DFT results

When the etch step CH3Cl(g) → CH3 (on 1 Si) + Cl (on 1 Si) (CH3Cl breaking its C-Cl bond) on adsorbate-free Si(100)-p(2×2), buckled dimers (cell area 1.18 nm²) is calculated with transition-state theory on r²SCAN+rVV10 (remark: not checked against measurements), the log10 of the rate constant of crossing the barrier in s⁻¹ (from the adsorbed state, 25 °C) is 10.6, the log10 of the rate constant of crossing the barrier in s⁻¹ (from the adsorbed state, 250 °C) is 11.5 and the log10 of the rate constant of crossing the barrier in s⁻¹ (from the adsorbed state, 600 °C) is 12.0.

When the reaction La-O-H* + HfCl4 → La-O-HfCl3* + HCl (next cycle's ligand exchange; following O-H* + LaCp3 → O-La(C5H5)2* + CpH and then O-La(C5H5)2* + H2O → O-La(C5H5)(OH)* + CpH and then O-La(C5H5)(OH)* + H2O → O-La(OH)2* + CpH; the grafted La is bonded to two O and two OH of the surface) on α-cristobalite SiO2(101) surface with a single-silanol density of 4.9 nm⁻² (surface supercell of 1.63 nm²) is calculated with transition-state theory on r²SCAN+rVV10 (remark: this method missed its lab check on barriers; a higher saddle may lie on the way; a lower path may exist; other bonds change too; the products lie above the transition state; the reference surface relaxed to a lower form), the log10 of the rate constant of crossing the barrier in s⁻¹ (from the adsorbed state, 100 °C) is -12.0, the log10 of the rate constant of crossing the barrier in s⁻¹ (from the adsorbed state, 200 °C) is -6.6, the log10 of the rate constant of crossing the barrier in s⁻¹ (from the adsorbed state, 300 °C) is -3.1 and the log10 of the rate constant of crossing the barrier in s⁻¹ (from the adsorbed state, 400 °C) is -0.7.